First-principles data

formula  system  method  remark  log10 θ_mol,eq (fractional, non-reactive) at 250 °C
a-HfO2 with an OH site density of 6.7 sites/nm²  tris(methylcyclopentadienyl)yttrium adsorbed on a full inhibitor layer of aniline (bound by aniline + OH* → C6H6N* + H2O; 4.2 per nm²), 1.19 nm² slab cell, gas phase at 10 Pa  transition-state theory on rev-vdW-DF2//r2SCAN+rVV10  not checked against measurements; one patch of a glass that a learned potential made; with estimated vibrations  -7.8